The reaction O-H* + SiH(NMe2)3 → O-SiH(NMe2)2* + HNMe2 (SiH(NMe2)3 = tris(dimethylamino)silane) at a full inhibitor layer of (dimethylamino)trimethylsilane (bound by SiMe3(NMe2) + H* → SiC3H9* + C2H7N; 2.8 per nm²), less one molecule per cell, on amorphous SiO2 surface with an OH density of 4.1 nm⁻² (cell footprint 1.45 nm², gas pressure set to 10 Pa) was studied in transition-state theory on rev-vdW-DF2//r2SCAN+rVV10 (remark: not checked against measurements; a higher saddle may lie on the way; an unconfirmed saddle; one patch of a glass that a learned potential made; the by-product is still bonded; the slab has a lower form; with estimated vibrations), where its log10 of the net rate per site in s⁻¹ at 150 °C, for this reaction in the absence of competing ones equals -7.8, its log10 of the net rate per site in s⁻¹ at 250 °C, for this reaction in the absence of competing ones equals -6.9 and its log10 of the net rate per site in s⁻¹ at 350 °C, for this reaction in the absence of competing ones equals -6.3.

The reaction C4H9S* → C4H8 + SH* at a full inhibitor layer of butanethiol (bound by BuSH → C4H9S* + ½ H2; 5.7 per nm²) on clean (0001) facet of Ru (A = 1.57 nm² per cell) was studied in transition-state theory on r2SCAN+rVV10 (remark: this method missed its lab check on layers' densities and losses; a lower path may exist; the loss may only thin the layer; the product isn't quite the equation's; with estimated vibrations), where its log10 of the net rate per site in s⁻¹ at 150 °C, for this reaction in the absence of competing ones equals -6.7, its log10 of the net rate per site in s⁻¹ at 250 °C, for this reaction in the absence of competing ones equals -2.9, its log10 of the net rate per site in s⁻¹ at 350 °C, for this reaction in the absence of competing ones equals -0.3 and its log10 of the net rate per site in s⁻¹ at 450 °C, for this reaction in the absence of competing ones equals 1.5.

The reaction [C2H3O2]* + HfCp(OMe)3 → OMe* + [C2H3O2]Hf(C5H5)(OMe)2 (HfCp(OMe)3 = (cyclopentadienyl)trimethoxohafnium) at a full inhibitor layer of acetic acid (bound by AcOH + NH2* → C2H3O2* + NH3; 4.3 per nm²), less one molecule per cell, on amorphous Si3N4 with 4.3×10¹⁴ cm⁻² NH2 and 4.3×10¹⁴ cm⁻² NH (cell footprint 1.16 nm², gas pressure set to 10 Pa) was studied in transition-state theory on ωB97M-V//r2SCAN+rVV10 (remark: not checked against measurements; its edge-sharing tetrahedra may be unusually reactive; one patch of a glass that a learned potential made; the slab has a lower form; with estimated vibrations), where its log10 of the net rate per site in s⁻¹ at 150 °C, for this reaction in the absence of competing ones equals -12.5, its log10 of the net rate per site in s⁻¹ at 250 °C, for this reaction in the absence of competing ones equals -11.4 and its log10 of the net rate per site in s⁻¹ at 350 °C, for this reaction in the absence of competing ones equals -10.6.